crystal, space group, theory, result
Fe2Co3Ir2 intermetallic, #12, r²SCAN, Fe 3d electron count per atom (filled states) 6.6; band center ε_3d − E_F of occupied Fe states -3.06 eV; Co 3d electron count per atom (filled states) 7.7; band center ε_3d − E_F of occupied Co states -2.71 eV; Ir 5d electron count per atom (filled states) 8.0; band center ε_5d − E_F of occupied Ir states -3.57 eV
Nb3Au2 intermetallic, #139, r²SCAN, "L* 80; CIELAB a* (+ red, − green) -3; b* value 0.00; C* (CIELAB color) 3"
TiPdPt4 intermetallic, #65, r²SCAN, Ti 3d electron count per atom (filled states) 2.7; band center ε_3d − E_F of occupied Ti states -3.03 eV; Pd 4d electron count per atom (filled states) 9.2; band center ε_4d − E_F of occupied Pd states -3.55 eV; Pt 5d electron count per atom (filled states) 9.0; band center ε_5d − E_F of occupied Pt states -3.49 eV
BaSrPd2Tl4 intermetallic, #38, r²SCAN, average QTAIM charge of Ba 1.22 e; average QTAIM charge of Sr 1.38 e; average QTAIM charge of Pd -0.72 e; average QTAIM charge of Tl -0.29 e